{"formula": "Y4Ni3RuSi4", "sg": "P-4m2", "xc": "HSE06", "theoretical energy band gap [eV]": 0.00}